Crystal; Case; Theory; Remark; Layer-resolved density of states at E_F for cation layer 7 [per eV per cation]; Layer-resolved density of states at E_F for cation layer 8 [per eV per cation]
orthorhombic (Pca2_1) Hf0.5Zr0.5O2(001) ferroelectric capacitor with Ti-terminated TiN(111) electrodes at zero bias; 8 cation planes thick, ordered alloy, rock-salt TiN strained to fit the film, single domain, polarization counted from cubic fluorite, with Ge in place of all the outermost cations at its top interface, polarized away from the top interface, planes counted from the interface that the polarization points away from; r2SCAN+rVV10; "not checked against measurements; an interface reacted; the film became distorted at an interface"; 0.036; 0.30